Calculated properties

Calculations on the (10-1) face of magnesium titanium nitride MgTi₂N₃ (space group C2/m, monoclinic) with r²SCAN yield a work function of 2.86 eV.

Calculations on the (101) surface of Pd5Au2O8 (space group P41212) with GGA-PBEsol yield a work function of 5.80 eV.

With r²SCAN, we obtain for the (101) face of TaMo intermetallic (space group P4/nmm, tetragonal) a work function of 4.24 eV.

With r2SCAN+rVV10, we obtain for the (10-2) surface of In4Bi3 (space group P21/m) a work function of 4.36 eV.

With r²SCAN, we obtain for the (100) surface of NaCu2Ga8 (space group I4/mmm) a work function of 4.17 eV.

Calculations on the (100) face of Mg₂RhIrIn₂ intermetallic (space group P4₂/nnm, tetragonal) with LDA yield a work function of 4.29 eV.

Calculations on the (10-10) face of Hf₂IrAl₃ intermetallic (space group P6₃/mmc, hexagonal) with GGA-PBEsol yield a work function of 3.87 eV.

Calculations on the (100) face of Y₂Sc₄SiS₅ (space group Cmmm, orthorhombic) with r²SCAN yield a work function of 2.86 eV.

With r²SCAN, we obtain for the (210) face of cobalt rhodium phosphide CoRhP (space group F-43m, cubic) (non-spin-polarized) a work function of 4.87 eV.

With r2SCAN+rVV10, we obtain for the (310) face of zinc aluminum silicide ZnAl₆Si₂ (space group C2/m, monoclinic) a work function of 4.18 eV.

Calculations on the (001) face of Pd₈Zn₉ intermetallic (space group Immm, orthorhombic) with r²SCAN yield a work function of 3.35 eV.

Calculations on the (0001) face of tungsten osmium nitride W₂OsN (space group P6₃/mmc, hexagonal) with r²SCAN yield a work function of 5.76 eV.

With r²SCAN, we obtain for the (10-11) face of YGa₂ intermetallic (space group P6/mmm, hexagonal) a work function of 4.09 eV.

Calculations on the (111) face of erbium nickel zinc silicide ErNiZnSi₂ (space group P4/nmm, tetragonal) (non-spin-polarized) with r²SCAN yield a work function of 4.41 eV.

Calculations on the (110) face of TiPt₂Zn intermetallic (space group Fm-3m, cubic) with r²SCAN yield a work function of 4.63 eV.

Calculations on the (111) surface of Mo3Tc4RuAl2 (space group P4/mmm) with GGA-PBEsol yield a work function of 4.63 eV.